Simulation summary

| Compound | Symmetry | Case | Theory | Remark | Result |
|---|---|---|---|---|---|
| Ga vacancy point defect near the junction of GaN(0001) and Al0.25Ga0.75N lattice-coherent with it in the plane | - | 1.6 Å from interface 1 toward the Al0.25Ga0.75N interior, Ga-face ((0001)) GaN abutting Al0.25Ga0.75N, 4 N neighbour shell | HSE06 | one site in one model; a broken-symmetry spin state | net spin moment (charge state +1) 0.00 μB; shortest distance across the vacancy, N-N (charge state +1) 3.55 Å; largest Hirshfeld spin of one atom, on N (charge state +1) 0.76 μB |
| Hf0.5Zr0.5O2 in the tetragonal P42/nmc structure with Cr replacing 18.8% of the cations, charge-balanced by vacancies on 4.69% of the O sites | - | zero pressure, one Hf13Zr13Cr6O61 SQS | PBEsol | the same calculation in r2SCAN+rVV10 missed its lab check; the tetragonal cell is distorted, and is tetragonal only on average; an electronic state is unsure | energy relative to the polar Pca21 phase 1.5 meV per formula unit |
| Co | P63/mmc | free-standing 1.19 nm thick (0001) film, 6 atomic layers, with 9.6 Cl atoms/nm² adsorbed in an ordered layer on the top face | PBEsol | - | relaxed interlayer spacing (layers 1 and 2 from the top) 1.934 Å; relaxed interlayer spacing (layers 2 and 3 from the top) 1.999 Å; relaxed interlayer spacing (layers 3 and 4 from the top) 1.960 Å |
| rutile GeO2 | No. 136 | As_Ge-V_Ge, charge state -2, total spin 1/2, approximate point group C1 | PBEsol on HSE06 geometries | - | net spin on all the As atoms 0.00 electrons; net spin on all the Ge atoms -0.02 electrons; net spin on all the O atoms 1.02 electrons |
| Ni-doped Σ9 (114)[1-10] symmetric tilt grain boundary in fcc Cu | - | substitutional solute on the Cu site, 0.92 atoms nm⁻² | r2SCAN + Landauer transport | this method missed its lab check on pure metals' clean boundaries; a lower structure may exist; the solute hardly binds there; the solute's site lies off the boundary plane; may not be converged | specific resistance added to the clean boundary's 0.009 fΩ m²; specific resistance 0.127 fΩ m²; mean electron reflection probability 12.6 %; Landauer conductance per area 0.9902 ×10¹⁵ S/m² |
| C2 adsorbed on Al/Co-terminated CoAl(110) precovered with 3.3 I per nm² | - | 0.91 nm² cell | rev-vdW-DF2 | this method missed its lab check on clean surfaces | formation energy (against CH4(g) and H2(g)) 3.33 eV |
| amorphous In-Ga-Zn-O (In:Ga:Zn = 10:1:1) | - | O atom (bonded to 3 In and 1 Zn at 1.99 to 2.29 Å), defect-free, melt-quenched sample 6 | HSE06 on r2SCAN geometries | such values missed their lab check; a learned potential made the glass | quadrupole coupling C_Q of ¹⁷O 2.25 MHz |
| perovskite-phase BaTiO3 with Nd occupying 6 of the Ba sites and Al occupying 6 of the Ti sites in 8 formula units | - | one quasi-random cell, stress-free, space group Ama2, pseudocubic axes a ≤ b ≤ c, single domain at 0 K and fixed strain | PBEsol | the same calculation in r2SCAN+rVV10 missed its lab check; its symmetry isn't settled; one mode may be slightly unstable | lowest principal static permittivity 35.3; middle principal static permittivity 37.4; lower bound on the highest principal static permittivity 31 |
| amorphous In-Ga-O with In:Ga = 3:1 | - | O atom (of those within 4 Å) whose 1s level changes most at an O vacancy (charge +2) | HSE06 ΔSCF on r2SCAN geometries | not checked against measurements; a learned potential made the glass; without the cell's charged background, about 0.2 eV higher per unit of positive charge; some sites aren't minima in HSE06; some sites include a lasting rearrangement of the glass | core-level O 1s binding-energy shift (relative to its element's mean in the defect-free film, mean over the 6 sites where it's bonded to 3 In and 1 Ga) 0.45 eV; core-level O 1s binding-energy shift (relative to its element's mean in the defect-free film, mean over the 8 sites where it's bonded to 4 In) 0.44 eV |
| non-crystalline In2O3 | - | O atom (bonded to 4 In; 3.71 Å from the defect) at an O vacancy holding one H (charge -1; as H on metal; the missing O was bonded to 3 In; nearest metals In at 1.7 Å, In at 1.9 Å, In at 2.2 Å, In at 3.3 Å and In at 3.7 Å) | r2SCAN | such values missed their lab check; a learned potential made the glass; the structure isn't a minimum in HSE06; it may ionize in a larger cell; metals trap two of the electrons, and in HSE06 such forms are almost never as stable as charge +1 | quadrupole coupling C_Q of ¹⁷O 2.59 MHz; field-gradient asymmetry η 0.28 |
| porous low-k organosilicate glass (SiCOH) with two methyl groups per three Si atoms (simulated as Si27C18O45H54) | - | reaction Si-CH3 + HBr → Si-Br + CH4 of one molecule with one Si-CH3 bond, one 1.84 Å Si–C bond chosen for a low transition state, attacked Si bonded to 3 O and 1 C, leaving C bonded to 3 H and 1 Si at 111°, 111° and 111° to the bond, before the molecule arrives | r2SCAN+rVV10 | the glass is a bond-switching model | Bader charge of the attacked Si 3.16 e; Bader charge of the leaving C -0.73 e |
| (101) surface of α-cristobalite SiO2 with 4.9 Q³ silanols/nm² | - | band of the Si-O stretch of OH bonded to Si (mixed with the motion of the slab's own bonds; bend of OH bonded to Si; 2 modes per cell) at the reacting site before the step O-SiMe3* + ZnEt2 → O-ZnEt* + SiMe3Et (earlier: SiMe3(NMe2) binds at O-H and loses NMe2 as HNMe2), 1.6 nm² supercell | r2SCAN+rVV10 | - | mean length of the stretching bonds 1.624 Å; Cartesian force constant between the bond's two atoms (along the bond) 27.3 eV/Å²; share of the named motion in the band 58 % |